Simulation summary

## orthorhombic Sr<sub>2</sub>Sn(001) surface (space group Pnma, orthorhombic)
the study of adsorption in HSE06+D4 (starting from r2SCAN's structures) results
CO adsorption energy (HSE06+D4): -0.93 eV

## K4UO5 (space group I4/m), (001) surface, slab: large
the study of adsorption in HSE06+D4 (starting from r2SCAN's structures) results
CO adsorption energy (HSE06+D4): -1.00 eV

## MgZnSe2 (space group Pmn21), (100) surface, slab: large
the study of adsorption in HSE06+D4 (starting from r2SCAN's structures) results
CO adsorption energy (HSE06+D4): -0.55 eV

## YZr3Ir2 (space group Pmc21), (010) surface
the study of adsorption in HSE06+D4 (starting from r2SCAN's structures) results
CO adsorption energy (HSE06+D4): -2.79 eV

## Hg1 Rb2 Sn1 Te4 (space group I-42m), (100) face, slab: large
the study of adsorption in HSE06+D4 (starting from r2SCAN+rVV10's structures) results
CO adsorption energy (HSE06+D4): -0.29 eV

## monoclinic Zr<sub>6</sub>CN<sub>5</sub>(131) surface (space group C2/m, monoclinic)
the study of adsorption in HSE06+D4 (starting from r2SCAN's structures) results
CO adsorption energy (HSE06+D4): -1.09 eV

## tetragonal AgMg<sub>2</sub>GaTe<sub>4</sub>(102) surface (space group I-42m, tetragonal)
the study of adsorption in HSE06+D4 (starting from r2SCAN+rVV10's structures) results
CO adsorption energy (HSE06+D4): -0.51 eV

## chalcopyrite AgAlTe<sub>2</sub>(110) surface
the study of adsorption in HSE06+D4 (starting from r2SCAN's structures) results
CO adsorption energy (HSE06+D4): -0.60 eV

## tetragonal Ga<sub>4</sub>GeSb<sub>2</sub>Te(102) surface (space group I-42m, tetragonal)
the study of adsorption in HSE06+D4 (starting from r2SCAN's structures) results
CO adsorption energy (HSE06+D4): -0.41 eV

## tetragonal MgZnTe<sub>2</sub>(112) surface (space group P-4m2, tetragonal)
the study of adsorption in HSE06+D4 (starting from r2SCAN+rVV10's structures) results
CO adsorption energy (HSE06+D4): -0.52 eV

## GeSiO4 (space group I-4), (100) surface
the study of adsorption in HSE06+D4 (starting from r2SCAN's structures) results
CO adsorption energy (HSE06+D4): -0.27 eV

## Rh2Pd13 (space group P-3m1), (0001) surface
the study of adsorption in HSE06+D4 (starting from r2SCAN's structures) results
remark: on one of two sides that nearly tie
CO adsorption energy (HSE06+D4): -2.297 eV